Simulation summary

H interstitial (H_i) near the interface, m-HfO₂(001) on a-SiO₂, depth of 1.5 Å in amorphous SiO₂ from interface 1, 1 O neighbor(s) in charge state +1, 1 Si neighbor(s) in charge state -1 / TASK (remark: one site in one model; shallow levels aren't counted) / lowest-formation-energy charge state at the VBM of monoclinic HfO₂ 1 e / stable charge with the Fermi level at the CBM of monoclinic HfO₂ -1 e